Simulation summary

crystal; space group; system; functional; remark; net spin moment [Bohr magnetons per atom]
eriochalcite (H4CuO2Cl2); -; at 5 GPa; LDA+U; -; 0.11
Hf2Ti2Mn3Ir; Pmmm; -0.8% biaxial strain in the (100) plane; DFT-r2SCAN; doubtful; 0.17
Hf2Fe7; No. 12; +1.12% shear strain between [100] and [010]; DFT-r2SCAN; -; 1.73
CrPt5; No. 123; -; PBEsol+SOC; -; 0.07